Computed values

We ran DFT-PBEsol on RaWF₆ (radium tungsten fluoride) (space group R3̄m) (remark: doubtful: it relaxed to a cell whose proportions differ from the given one's by over 8%) and found that its bulk modulus K is 51 GPa.
We ran DFT-r2SCAN on neutral Te_Bi in a sheet of SiBiTe₃ (30-atom supercell) and found that its work function is 4.22 eV.
We ran DFT-PBEsol on the (101̄1) facet of Fe₄Ni intermetallic (space group R3̄m) (8.4 Å thick layer) and found that its work function is 4.45 eV.
We ran DFT-r2SCAN on Pt_Cu in Ag₅Cu intermetallic (space group Amm2) (1 of 6 replaced) and found that its near-Fermi-level density of states (DOS, window half-width ≈ 0.4 eV) is 0.270 states/eV per atom.
When Rh substituting for Pd (site 2 of 2) in TiAl3-type Pd3In (space group I4/mmm) (1 in 24) is calculated with DFT-r2SCAN, the ΔE_sub is 0.79 eV.
We ran DFT-PBEsol on Hf_Ti in Ti₂Rh₄Ni₂B (titanium rhodium nickel boride) (space group I4/mmm) (1 of 8 replaced) and found that its ΔE_sub is -0.61 eV.
We ran EV93 on Al₄CdSbAsP₂Se (space group Pm) and found that its hole effective mass mh* harmonically averaged over directions is 0.346 m₀.
We ran MGGAC on B2 PdCu (space group Pm-3m) (remark: doubtful: the average over energy may be far from the value at the Fermi level itself, and can even change the other way) and found that its near-Fermi-level density of states (DOS, window half-width ≈ 0.4 eV) is 0.934 states/eV per atom.
We ran DFT (LDA) on a two-dimensional structure of MoSnSe₃Te (space group Pm) (layer count 2) and found that its cleaving energy is 0.33 J/m^2.
We ran DFT-r2SCAN on CrTiZrN₃ (chromium titanium zirconium nitride) (space group I4mm) and found that its cell length a is 3.109 angstrom, its lattice parameter c is 12.94 angstrom, its mass density is 6.192 g cm⁻³, its ⟨dNN⟩ is 2.060 angstrom and its smallest interatomic separation is 1.973 angstrom.
We ran DFT-PBEsol on the (0 0 1) facet of Hf₂Au₃ intermetallic (space group P4/nmm) (14.9 Å thick layer) and found that its γ_surf is 2.82 J/m^2.
When the (1 0 0) facet of SrAuZn₃ intermetallic (space group I4mm) (6.4 Å thick layer) is calculated with HISS, the work function is 3.32 eV.
We ran DFT-PBEsol on neutral Va_In (next to 4 P) in Al₆In₂P₅As₃ (space group P3m1) (64-atom host supercell, chemical potentials taken from the elemental phases) (remark: doubtful) and found that its energy of formation is 3.60 eV.
We ran DFT-HSE06 on Co_Ni in NiAlGe (nickel aluminum germanide) (space group F4̄3m) (1 of 8 replaced) and found that its near-Fermi-level density of states (DOS, window half-width ≈ 0.4 eV) is 0.290 states/eV per atom.
We ran DFT-PBEsol on Zr_Hf (site 1 of 2) in Hf₃Ti₅N₈ (hafnium titanium nitride) (space group R3̄m) (16.7% Zr doping) and found that its near-Fermi-level density of states (DOS, window half-width ≈ 0.4 eV) is 0.374 states/eV per atom.
We ran DFT (LDA) on a neutral Si vacancy in GeSiO4 (space group P-421m) (24-atom cell) (remark: doubtful: the moment doesn't fit the electron count, so bands are partly filled on this k-mesh) and found that its total magnetic moment per cell is 3.154 μB and its largest local spin magnetic moment μ_spin is 0.485 μB.
When As substituting for Sb (next to 3 Al and 1 In) in In4Al3P5Sb2 (space group Cm) (1 in 4) is calculated with evGW@r2SCAN, the computed maximum gap around the Fermi energy is 1.201 eV and the computed energy gap between occupied and unoccupied states is 1.201 eV.
We ran WC on Cu₉Al₂In intermetallic (space group Immm) and found that its near-Fermi-level density of states (DOS, window half-width ≈ 0.4 eV) is 0.264 states/eV per atom.
When neutral Sr_Zn in SrIrZnO₅ (strontium iridium zinc oxide) (space group C2/c) (32-atom host supercell, chemical potentials taken from the elemental phases) is calculated with DFT-r2SCAN (remark: doubtful), the energy of formation is -1.17 eV.
When neutral Ag_Y (next to 4 Se and 2 Te) in AgYSeTe (space group Cmm2) (32-atom host supercell, chemical potentials taken from the elemental phases) is calculated with DFT-r2SCAN, the energy of formation is 5.98 eV.
We ran DFT-PBEsol on the (112̄0) facet of VCoSi (vanadium cobalt silicide) (space group P6₃mc) (3.9 Å thick layer) and found that its computed Eg is 0.00 eV.
When Hf_Ta (14-fold site) in Ta₄Mo₃ intermetallic (space group I4/mmm) (1 of 20 replaced) is calculated with N12, the near-Fermi-level density of states (DOS, window half-width ≈ 0.4 eV) is 0.960 states/eV per atom.
We ran DFT-r2SCAN on the (0 1 0) facet of Sr₂HfTe₄ (strontium hafnium telluride) (space group Pbam) (13.1 Å thick layer) and found that its γ_surf is 0.50 J/m^2.
When the (0 1 0) facet of Rb₂SnZn₂Te₄ (rubidium tin zinc telluride) (space group C2/m) (4.4 Å thick layer) is calculated with HISS+SOC, the ionisation energy is 4.81 eV.